{"compound": "HfO2", "space_group": "Pca21", "system": "Mg dopant on a Hf site paired with a Ta dopant on a Hf site, charge -2, spin 1/2, about C1 symmetry, nucleus: Hf with 7 O at 1.98 to 2.27 Å, 3.88 Å from the atom with the most spin", "method": "HSE", "remark": "hardly checked against measurements for such a metal; the electron may be partly the host's own; the isotropic part lacks core polarization", "isotropic ¹⁷⁷Hf hyperfine coupling a [MHz]": 6.10, "axial ¹⁷⁷Hf hyperfine coupling b (A∥ = a + 2b) [MHz]": 0.49}